DFT results

C24H15NF6O8S8 (P-1) by rVV10 (remark: without LO-TO splitting) → highest zone-center phonon frequency 3153 cm-1
tetragonal Ti₂Mn₂Co₂GaAl (No. 115) by PBEsol (remark: without LO-TO splitting) → highest zone-center phonon frequency 365 cm-1
cubic Cu₆SnWS₈ (No. 216) by MACE-MPA-0 (machine-learned potential) (remark: without LO-TO splitting) → highest zone-center phonon frequency 416 cm-1
rhombohedral GdAlH₆ (No. 166) by PET-OMat-S (machine-learned potential) (remark: without LO-TO splitting) → highest zone-center phonon frequency 1655 cm-1
PbH3Br (Cmc21) by HSE06+D3 (remark: without LO-TO splitting) → highest zone-center phonon frequency 1927 cm-1
SiHBr3 (P63), at 8 GPa by r2SCAN+D3(BJ) (remark: without LO-TO splitting) → highest zone-center phonon frequency 2407 cm-1
tetragonal MgZnHg₂Te₄ (No. 121) by PBEsol (remark: without LO-TO splitting) → highest zone-center phonon frequency 244 cm-1
C23H11F5O2S2 (P-1), at 1 GPa by r2SCAN+D3(BJ) (remark: doubtful: the cell isn't fully relaxed; without LO-TO splitting) → highest zone-center phonon frequency 3280 cm-1
monoclinic La₃Ru₂Ga₃ (No. 12) by PET-OMat-S (machine-learned potential) (remark: without LO-TO splitting) → highest zone-center phonon frequency 246 cm-1
rhombohedral Sr₂Cu₂Al (No. 166) by PBEsol (remark: without LO-TO splitting) → highest zone-center phonon frequency 328 cm-1
Ni5Al (Pmmn) by MACE-MPA-0 (machine-learned potential) (remark: without LO-TO splitting) → highest zone-center phonon frequency 305 cm-1
orthorhombic Ta₂Nb₃Ag (No. 65) by MACE-MPA-0 (machine-learned potential) (remark: without LO-TO splitting) → highest zone-center phonon frequency 186 cm-1